{"compound": "WB₂O₆", "space_group": "C2/m", "method": "r2SCAN+rVV10", "B–O nearest-neighbor distance [Å]": 1.36, "W–O nearest-neighbor distance [Å]": 1.89}
{"compound": "PuLi₃N₃", "space_group": "I4/mmm", "method": "r²SCAN", "Pu–N nearest-neighbor distance [Å]": 2.01, "Li–N nearest-neighbor distance [Å]": 2.16}
{"compound": "Bi₄PtMg₁₀", "space_group": "I4/m", "method": "r2SCAN+rVV10", "Mg–Pt nearest-neighbor distance [Å]": 2.62, "Mg–Bi nearest-neighbor distance [Å]": 2.94}
{"compound": "Ti2Fe3Si", "space_group": "P63/mmc", "method": "r²SCAN", "Fe–Fe nearest-neighbor distance [Å]": 2.34, "Fe–Si nearest-neighbor distance [Å]": 2.41, "Ti–Fe nearest-neighbor distance [Å]": 2.79}
{"compound": "Hf₂LaF₁₁", "space_group": "Ibam", "method": "r²SCAN", "Hf–F nearest-neighbor distance [Å]": 2.02, "La–F nearest-neighbor distance [Å]": 2.42}
{"compound": "MnHClF₂", "space_group": "P2₁/m", "method": "r2SCAN+U+rVV10", "H–F nearest-neighbor distance [Å]": 0.99, "Mn–F nearest-neighbor distance [Å]": 2.17, "Mn–Cl nearest-neighbor distance [Å]": 2.54}
{"compound": "ZnTi₃", "space_group": "Pm3̄m", "method": "r²SCAN", "Ti–Ti nearest-neighbor distance [Å]": 2.84, "Ti–Zn nearest-neighbor distance [Å]": 2.84}
{"compound": "Ag9ZnGa2", "space_group": "P4/mmm", "method": "r²SCAN", "Ag–Ag nearest-neighbor distance [Å]": 2.86, "Ag–Zn nearest-neighbor distance [Å]": 2.86, "Ag–Ga nearest-neighbor distance [Å]": 2.87}
{"compound": "Al₇Zn₂Y₃", "space_group": "R3̄m", "method": "r²SCAN", "Zn–Al nearest-neighbor distance [Å]": 2.61, "Al–Al nearest-neighbor distance [Å]": 2.71, "Y–Al nearest-neighbor distance [Å]": 3.16, "Y–Zn nearest-neighbor distance [Å]": 3.19}
{"compound": "Pd₂W", "space_group": "Immm", "method": "r²SCAN", "Pd–Pd nearest-neighbor distance [Å]": 2.71, "W–Pd nearest-neighbor distance [Å]": 2.75}
{"compound": "PdTa₂Se₆", "space_group": "C2/m", "method": "r2SCAN+rVV10", "Pd–Se nearest-neighbor distance [Å]": 2.45, "Ta–Se nearest-neighbor distance [Å]": 2.60}
{"compound": "NdOHSe", "space_group": "P2₁/m", "method": "r²SCAN", "O–H nearest-neighbor distance [Å]": 0.97, "Nd–O nearest-neighbor distance [Å]": 2.44, "H–Se nearest-neighbor distance [Å]": 2.91}
{"compound": "MoVSr₂O₆", "space_group": "Cmme", "method": "r2SCAN+U", "V–O nearest-neighbor distance [Å]": 1.88, "Mo–O nearest-neighbor distance [Å]": 1.97, "Sr–O nearest-neighbor distance [Å]": 2.56}
{"compound": "CoFe₅", "space_group": "P3̄m1", "method": "r²SCAN", "Fe–Fe nearest-neighbor distance [Å]": 2.45, "Fe–Co nearest-neighbor distance [Å]": 2.46}
{"compound": "Bi₂CeCs₃Se₆", "space_group": "C2/m", "method": "r2SCAN+rVV10", "Bi–Se nearest-neighbor distance [Å]": 2.97, "Ce–Se nearest-neighbor distance [Å]": 2.99, "Cs–Se nearest-neighbor distance [Å]": 3.56}
{"compound": "Li2MoO3", "space_group": "C2/m", "method": "r2SCAN+U", "Mo–O nearest-neighbor distance [Å]": 1.98, "Li–O nearest-neighbor distance [Å]": 2.12}
{"compound": "Ga₃ZnRh₄La₂", "space_group": "P4̄m2", "method": "r²SCAN", "Rh–Ga nearest-neighbor distance [Å]": 2.49, "Rh–Zn nearest-neighbor distance [Å]": 2.52, "La–Rh nearest-neighbor distance [Å]": 3.24}
{"compound": "C₄H₈MoNO₃S₂", "space_group": "P2₁", "method": "r2SCAN+rVV10", "N–H nearest-neighbor distance [Å]": 1.02, "H–C nearest-neighbor distance [Å]": 1.09, "C–O nearest-neighbor distance [Å]": 1.21, "Mo–O nearest-neighbor distance [Å]": 1.68, "C–S nearest-neighbor distance [Å]": 1.82, "Mo–S nearest-neighbor distance [Å]": 2.30}
{"compound": "NiZr₃Sb₇", "space_group": "Pnma", "method": "r²SCAN", "Ni–Sb nearest-neighbor distance [Å]": 2.59, "Zr–Sb nearest-neighbor distance [Å]": 2.96}
{"compound": "LiTlZnSe2", "space_group": "C2/m", "method": "r²SCAN", "Zn–Se nearest-neighbor distance [Å]": 2.47, "Li–Se nearest-neighbor distance [Å]": 2.52, "Tl–Se nearest-neighbor distance [Å]": 3.19}
{"compound": "NaP2TeO8", "space_group": "C2/m", "method": "r²SCAN", "P–O nearest-neighbor distance [Å]": 1.47, "Te–O nearest-neighbor distance [Å]": 2.04, "Na–O nearest-neighbor distance [Å]": 2.29}
{"compound": "tristrontium magnesium disilicate", "space_group": "P3̄m1", "method": "r²SCAN", "Si–O nearest-neighbor distance [Å]": 1.59, "Mg–O nearest-neighbor distance [Å]": 2.07, "Sr–O nearest-neighbor distance [Å]": 2.32}
{"compound": "In₃Hg₂CeBr₆", "space_group": "C2/m", "method": "r2SCAN+U", "Hg–In nearest-neighbor distance [Å]": 2.83, "Ce–Br nearest-neighbor distance [Å]": 2.92}
{"compound": "UInMgCl₆", "space_group": "P3̄1c", "method": "r2SCAN+U", "Mg–Cl nearest-neighbor distance [Å]": 2.53, "U–Cl nearest-neighbor distance [Å]": 2.78, "In–Cl nearest-neighbor distance [Å]": 3.20}
{"compound": "Sn₆PoSe₅", "space_group": "C2/m", "method": "r2SCAN+rVV10", "Sn–Se nearest-neighbor distance [Å]": 2.91, "Sn–Po nearest-neighbor distance [Å]": 3.15}
{"compound": "Cu₂CaSi", "space_group": "Cmcm", "method": "r²SCAN", "Cu–Si nearest-neighbor distance [Å]": 2.34, "Ca–Si nearest-neighbor distance [Å]": 2.96}
{"compound": "Mo₆CuSe₈ Chevrel phase", "method": "r²SCAN", "Cu–Se nearest-neighbor distance [Å]": 2.30, "Mo–Se nearest-neighbor distance [Å]": 2.54}
{"compound": "VAsO₂Br", "space_group": "P2₁/m", "method": "r2SCAN+U", "As–O nearest-neighbor distance [Å]": 1.83, "V–O nearest-neighbor distance [Å]": 2.17, "V–Br nearest-neighbor distance [Å]": 2.71}
{"compound": "Ca₂NaRb₃F₉", "space_group": "P3̄m1", "method": "r²SCAN", "Ca–F nearest-neighbor distance [Å]": 2.21, "Na–F nearest-neighbor distance [Å]": 2.23, "Rb–F nearest-neighbor distance [Å]": 3.06}
{"compound": "Ba4Te3Br2", "space_group": "C2/m", "method": "r2SCAN+rVV10", "Ba–Br nearest-neighbor distance [Å]": 3.27, "Ba–Te nearest-neighbor distance [Å]": 3.41}
{"compound": "CoHfF6", "space_group": "C2/m", "method": "r2SCAN+U+rVV10", "Co–F nearest-neighbor distance [Å]": 1.99, "Hf–F nearest-neighbor distance [Å]": 2.00}
{"compound": "Li4P2S6", "space_group": "P-3m1", "method": "r²SCAN", "P–S nearest-neighbor distance [Å]": 2.03, "Li–S nearest-neighbor distance [Å]": 2.59}